Calculations on a Ga atom (bonded to 5 O; 2.57 Å from the defect) at an O vacancy (charge +2; the missing O was bonded to 1 In and 2 Ga; nearest metals Ga at 2.3 Å, Ga at 2.3 Å, Ga at 2.6 Å, Ga at 2.8 Å and In at 3.1 Å) in amorphous In-Ga-O with In:Ga = 1:1 with r2SCAN (remark: not checked against measurements; a learned potential made the glass; without the cell's charged background, about 0.2 eV higher per unit of positive charge; with the core hole its sign may differ) yield an initial-state ΔBE(Ga 1s) vs. the Ga mean in the defect-free film of 0.21 eV and an initial-state Ga 1s core-level shift (CLS) from the same atom's binding energy in the pristine structure of 0.27 eV. Calculations on the gas-phase protolysis Mo(CH2CHCH2)Cp(CO)2 + CH3OH → Mo(CH2CHCH2)(CH3O)(CO)2 + CpH with ωB97X-D3(BJ) yield a ΔS_rxn at 298 K and 1 bar of 38.2 J/(mol K) and a zero-point energy difference (products minus reactants) of -6.0 kJ mol⁻¹. With r2SCAN, we obtain for sp²-bonded a-BN with one extra Zn atom (total charge 0, sample mean over the set of cells) (remark: not checked against measurements; the glass is a bond-switching model; charge or spin leaves the guest in some cells; an electronic state is unsure; may be too low, as a lower state was found) an Em (10 Å, from lowest-energy site) of 3.15 eV. Calculations on the reaction HfCp(NMe2)3 → C11H22HfN3* + H* (by C-H scission; HfCp(NMe2)3 = (cyclopentadienyl)tris(dimethylamido)hafnium) on Ru(0001), with a full layer of H in fcc hollows (1.01 nm² cell) with r2SCAN+rVV10 (remark: this method missed its lab check on barriers) yield an apparent barrier (transition state vs. separated reactants) of 0.20 eV.